Crystal; Space group; Case; Theory; Remark; Result
β-Ga2O3; C2/m; N on O's site, threefold (two tetrahedral Ga neighbors) O site, neutral, 1 unpaired electron, 1e20 defects/cm³; PBEsol (partly with r²SCAN force constants) + T-matrix and Boltzmann transport; "the same calculation in r2SCAN missed its lab check; leaves out scattering by the defect's spin or reorientation"; "average phonon-defect relaxation rate 1/τ at 1.5 THz, mass mismatch only 0.00033 ns⁻¹; average phonon-defect relaxation rate 1/τ at 2 THz, mass mismatch only 0.0012 ns⁻¹; average phonon-defect relaxation rate 1/τ at 3 THz, mass mismatch only 0.0074 ns⁻¹; average phonon-defect relaxation rate 1/τ at 4 THz, mass mismatch only 0.021 ns⁻¹; average phonon-defect relaxation rate 1/τ at 6 THz, mass mismatch only 1.5 ns⁻¹"
wurtzite AlN co-doped with Zn (16.7% of cation sites) and Hf (16.7% of cation sites); -; (0001) thin film under +2% biaxial strain, one quasirandom Al32Zn8Hf8N48 supercell; LDA; the same calculation in r2SCAN+rVV10 missed its lab check; "electronic dielectric constant in the basal plane 5.50; high-frequency relative permittivity ε∞ along c 5.78"
H3PO4-induced splitting of the Si–N bond in a water-solvated silicon nitride cluster (Si(NHSiH3)2F-NHSiH3); -; microsolvated by 3 extra waters, 1 mol/L etchant, associative route, not the most favorable path found; PBE0-D3(BJ)/SMD//B3LYP-D4; "this method missed its lab check; ωB97M-V's Si-N barriers are far below those from measured etch rates"; Gibbs free energy barrier at 25 °C (largest rise from the reactants or any preceding minimum) 47.8 kJ mol⁻¹
amorphous gallium-zinc oxide (2:1 Ga:Zn); -; "O atom (bonded to 3 Ga; 3.22 Å from the defect) at an O vacancy (charge +2; the missing O was bonded to 2 Ga and 1 Zn; nearest metals Zn at 2.6 Å, Ga at 2.9 Å, Ga at 3.0 Å, Ga at 3.1 Å and Ga at 3.2 Å)"; r²SCAN; "such values missed their lab check; a learned potential made the glass"; "¹⁷O quadrupole coupling constant (C_Q) 5.79 MHz; electric field gradient asymmetry parameter 0.57"